Simulation summary

r2SCAN meta-GGA gives AlTaNbW5 (space group Pm) a mean distance from Ta to its 14 nearest neighbours of 2.952 Å and a mean distance from Nb to its 14 nearest neighbours of 2.950 Å.

r2SCAN meta-GGA gives AlTa2W5 (space group Pm) a mean distance from Ta to its 14 nearest neighbours of 2.951 Å.

r2SCAN meta-GGA predicts that Ta2WPt (space group Ama2) has a mean distance from Ta to its 14 nearest neighbours of 2.976 Å.

r2SCAN meta-GGA gives TaW2Sn (space group Ama2) a mean distance from Ta to its 14 nearest neighbours of 3.003 Å.

r2SCAN meta-GGA gives Zr5Ta3Rh (space group Imm2) a mean distance from Ta to its 14 nearest neighbours of 3.143 Å.